Ga3AlP4 [P-43m], Hf on Al's site, an ordered alloy
functional: r2SCAN with HSE06 band edges
remark: such peaks were too low in GaN; this method missed its lab check on levels
emission peak if radiative (hole capture at charge 0): 1.60 eV

zinc-blende ZnS [F-43m], Sn on S's site
functional: r2SCAN with HSE06 band edges
remark: such peaks were too low in GaN
emission peak if radiative (electron capture at charge +1): 1.29 eV

Aurivillius-phase SrBi2Ta2O9 [Cmc21], In on Bi's site
functional: r2SCAN with HSE06 band edges
remark: a lower state may be missing; such peaks were too low in GaN
emission peak if radiative (hole capture at charge -2): 1.93 eV

luzonite Ga3AlAs4 [P-43m], interstitial Mo, an ordered alloy
functional: r2SCAN with HSE06 band edges
remark: a lower state may be missing; such peaks were too low in GaN
emission peak if radiative (electron capture at charge +1): 0.72 eV

tellurobismuthite (dibismuth tritelluride), substitutional vanadium impurity at the Bi site
functional: r2SCAN+rVV10 with HSE06 band edges
remark: such peaks were too low in GaN; this method missed its lab check on levels
emission peak if radiative (electron capture at charge 0): 0.40 eV

Ge4SeS3 [P-1], Sb on Ge's site, an ordered alloy, on the 2i site with 3 S neighbours at a mean 2.44 Å
functional: r2SCAN+rVV10 with HSE06 band edges
remark: such peaks were too low in GaN; this method missed its lab check on levels
emission peak if radiative (hole capture at charge -1): 0.42 eV

magnesium aluminium oxide spinel [No. 227], Zr_Mg
functional: r2SCAN with HSE06 band edges
remark: such peaks were too low in GaN
emission peak if radiative (hole capture at charge +1): 4.11 eV

MgZn7Se8 [F-43m], Ru on Zn's site, an ordered alloy, on the 4b site with 4 Se neighbours at a mean 2.47 Å
functional: r2SCAN with HSE06 band edges
remark: such peaks were too low in GaN
emission peak if radiative (hole capture at charge -1): 1.69 eV

monoclinic Al7 Ga1 N8 [No. 8], B_Al, an ordered alloy, on the 4b site with 4 N neighbours at a mean 1.89 Å
functional: r2SCAN with HSE06 band edges + a polaron self-interaction correction
remark: such peaks were too low in GaN
emission peak if radiative (electron capture at charge +1): 3.14 eV

tetragonal ZrSiO4 (zirconium(IV) silicate) [No. 141], W_Zr
functional: r2SCAN with HSE06 band edges
remark: such peaks were too low in GaN
emission peak if radiative (electron capture at charge +2): 2.93 eV

zincblende gallium monophosphide, Br_P
functional: r2SCAN with HSE06 band edges
remark: such peaks were too low in GaN
emission peak if radiative (hole capture at charge +1): 1.46 eV